First-principles data

PET-MAD-S 1.6+D3(BJ) (machine-learned potential) run on Sr2ZnTeO6 (space group C2/m), +1.5% equibiaxial strain in (001) finished: total energy per atom referenced to zero strain = 4.490 meV atom⁻¹, avg. in-plane stress (+ = tension) = 3.759 GPa
DFT-PBEsol run on PbF2 (space group P212121), +4.5% shear strain between [100] and [010] finished: total energy per atom referenced to zero strain = 4.469 meV atom⁻¹, τ = 1.805 GPa
DFT-PBE run on Ge3SiO8 (space group P2), +3% shear strain between [001] and [010] finished: total energy per atom referenced to zero strain = 3.426 meV atom⁻¹, τ = 4.021 GPa
PET-OMAD-S (machine-learned potential) run on NiSi2 (space group Fm-3m), -0.8% equibiaxial strain in (110) finished: total energy per atom referenced to zero strain = 1.252 meV atom⁻¹, avg. in-plane stress (+ = tension) = -1.839 GPa
PET-OMat-S+D3(BJ) (machine-learned potential) run on YSc3InN5 (space group Cm), +2.4% strain applied along the [010] axis finished: total energy per atom referenced to zero strain = 6.749 meV atom⁻¹, stress along the uniaxial loading direction (positive for tension) = 7.325 GPa
vdW-DF run on HfSnS2Se2 (space group Pm), +0.8% equibiaxial strain in (100) finished: total energy per atom referenced to zero strain = 1.083 meV atom⁻¹, avg. in-plane stress (+ = tension) = 0.748 GPa
PET-MAD-S 1.6 (machine-learned potential) run on Sn2Si2CGe3 (space group R3m), -2% biaxial strain in the (0001) plane finished: total energy per atom referenced to zero strain = 8.534 meV atom⁻¹, avg. in-plane stress (+ = tension) = -3.311 GPa
DFT-PBE run on Sn2GeSi3N8 (space group Pm), -1% biaxial strain in the (010) plane finished: total energy per atom referenced to zero strain = 2.819 meV atom⁻¹, avg. in-plane stress (+ = tension) = -3.386 GPa
PET-OMat-S (machine-learned potential) run on ordered CdS0.25Se0.5Te0.25 (space group P3m1), -1% equibiaxial strain in (0001) finished: total energy per atom referenced to zero strain = 1.418 meV atom⁻¹, avg. in-plane stress (+ = tension) = -0.755 GPa
Tersoff (force field) run on Ge7Si5 (space group P3m1), +1.5% biaxial strain in the (10-10) plane finished: total energy per atom referenced to zero strain = 5.392 meV atom⁻¹, avg. in-plane stress (+ = tension) = 2.622 GPa
PET-OMAD-S (machine-learned potential) run on HgZnSSe (space group R3m), -1% biaxial strain in the (0001) plane finished: total energy per atom referenced to zero strain = 1.516 meV atom⁻¹, avg. in-plane stress (+ = tension) = -1.022 GPa
PET-OMAD-S (machine-learned potential) run on MgW (space group Cmmm), +1.5% biaxial strain in the (001) plane finished: total energy per atom referenced to zero strain = 9.192 meV atom⁻¹, avg. in-plane stress (+ = tension) = 5.774 GPa
DFT-PBEsol run on Ga3Al3As2Sb4 (space group Cm), -2.4% equibiaxial strain in (100) finished: total energy per atom referenced to zero strain = 12.50 meV atom⁻¹, avg. in-plane stress (+ = tension) = -3.100 GPa
PET-OMAD-S (machine-learned potential) run on ordered Ba0.5Ca0.5TiO3 (space group P4/mmm), -0.5% strain applied along the [110] axis finished: total energy per atom referenced to zero strain = 0.250 meV atom⁻¹, stress along the uniaxial loading direction (positive for tension) = -1.369 GPa
MACE-MPA-0+D3(BJ) (machine-learned potential) run on ordered In0.5Ga0.5S0.5Se0.5 (space group R3m), +0.8% equibiaxial strain in (0001) finished: total energy per atom referenced to zero strain = 1.131 meV atom⁻¹, avg. in-plane stress (+ = tension) = 0.854 GPa
DFT-PBE run on 4H-SiC, (11-20) in-plane biaxial strain of +2%, no out-of-plane cell relaxation finished: total energy per atom referenced to zero strain = 13.96 meV atom⁻¹, avg. in-plane stress (+ = tension) = 10.34 GPa
CHGNet 0.3.0 (machine-learned potential) run on Li2MnO2F (space group Cc), -2% equibiaxial strain in (001) finished: total energy per atom referenced to zero strain = 3.129 meV atom⁻¹, avg. in-plane stress (+ = tension) = -2.830 GPa
CHGNet 0.3.0 (machine-learned potential) run on FePt2Cu (space group Pmmm), +1% strain applied along the [010] axis finished: total energy per atom referenced to zero strain = 0.174 meV atom⁻¹, stress along the uniaxial loading direction (positive for tension) = 0.393 GPa
MACE-MPA-0 (machine-learned potential) run on ordered CdS0.4Se0.2Te0.4 (space group R3m), -2% equibiaxial strain in (0001) finished: total energy per atom referenced to zero strain = 5.644 meV atom⁻¹, avg. in-plane stress (+ = tension) = -1.475 GPa
SevenNet-l3i5 (machine-learned potential) run on Co3Pt2Ni3 (space group P-4m2), +0.8% biaxial strain in the (001) plane finished: total energy per atom referenced to zero strain = 1.372 meV atom⁻¹, avg. in-plane stress (+ = tension) = 2.209 GPa
r2SCAN+D3(BJ) run on TiMo3S8 (space group P-6m2), -3% biaxial strain in the (0001) plane, other dimensions held finished: total energy per atom referenced to zero strain = 30.66 meV atom⁻¹, avg. in-plane stress (+ = tension) = -9.316 GPa
r2SCAN+D3(BJ)-ATM run on chalcopyrite CuGaTe2 (space group I-42d), +0.8% biaxial strain in the (001) plane finished: total energy per atom referenced to zero strain = 0.753 meV atom⁻¹, avg. in-plane stress (+ = tension) = 0.577 GPa
CHGNet 0.3.0 (machine-learned potential) run on ordered Sc0.25In0.25Al0.5N (space group P3m1), -1% equibiaxial strain in (10-10) finished: total energy per atom referenced to zero strain = 1.672 meV atom⁻¹, avg. in-plane stress (+ = tension) = -2.042 GPa
MACE-MPA-0 (machine-learned potential) run on LaPb2TaO6 (space group C2/m), +2.4% biaxial strain in the (001) plane, other dimensions held finished: total energy per atom referenced to zero strain = 14.03 meV atom⁻¹, avg. in-plane stress (+ = tension) = 5.594 GPa